{"compound": "InTiSc2C", "space_group": "P4/mmm", "method": "r²SCAN", "distance between the nearest titanium and carbon atoms [Å]": 2.14, "distance between the nearest scandium and carbon atoms [Å]": 2.26, "distance between the nearest scandium and indium atoms [Å]": 3.11}